First-principles data

1. TiIrO4 in No. 47: DFT-HSE06 (remark: doubtful: it includes the strain energy of another functional's geometry) total-energy difference E − E(ordered I41md) -27.07 meV atom⁻¹